With PET-MAD-S 1.6 (machine-learned potential), we obtain for Ta5VC6 (Pmmm, No. 47) a Voigt–Reuss–Hill shear modulus of 152.2 GPa and an isotropic Young's modulus in the Voigt–Reuss–Hill (VRH) scheme of 380.7 GPa.

With PW91, we obtain for Pb4CdSe3Te2 (Cm, No. 8) (remark: doubtful: it includes the strain energy of another functional's geometry) a formation enthalpy of -0.48 eV atom⁻¹.

With vdW-DF-C09, we obtain for ordered Si0.5Ge0.5C (P-6m2, No. 187) an average volume per atom of 14.7 Å³/atom.

Calculations on a two-dimensional crystal of ordered MoSe0.5Te1.5 (uniaxial Δa/a0 = +1% at fixed transverse dimensions, with a the shortest lattice vector) with DFT-r2SCAN yield a calculated Eg (direct) of 1.189 eV.